crystal & case & theory & remark & result \\
\hline
the gas-phase ion-pair formation e⁻ + MoHF5 → MoHF4⁺ (rearranged) + F⁻ + e⁻ & - & CCSD(T)//ωB97X-D3(BJ) & not checked against measurements; some of this molecule's thresholds have a large triples correction; lacks the spin-orbit correction & thermochemical threshold energy at 0 K 9.39 eV \\
a-In–Ga–Zn–O with cation ratio In:Ga:Zn = 5:1:6 & In atom (bonded to 5 O; 3.11 Å from the defect) at interstitial H (charge -1; as a hydroxyl; nearest metals In at 2.6 Å, In at 2.7 Å, In at 2.7 Å, Zn at 2.8 Å and Ga at 2.9 Å) & HSE06 on r2SCAN geometries & such values missed their lab check, which had only other elements; a learned potential made the glass; metals trap two of the electrons, and in HSE06 such forms are almost never as stable as charge +1; includes a lasting rearrangement of the glass & quadrupole coupling C_Q of ¹¹⁵In -127 MHz \\